{"formula": "the reaction CCHCHCHO* → CHCHCHC* + O* on Pt(111)", "xc": "rev-vdW-DF2", "remark": "this method missed its lab check", "forward activation barrier from the adsorbed reactant [eV]": 1.57}
{"formula": "reaction MoH* → Mo* + H* on Mo/Si-terminated tetragonal MoSi2(110)", "xc": "r2SCAN+rVV10//rev-vdW-DF2", "remark": "the same calculation in rev-vdW-DF2 missed its lab check; the top lies below the separated reactants or products", "forward activation barrier from the adsorbed reactant [eV]": 0.34}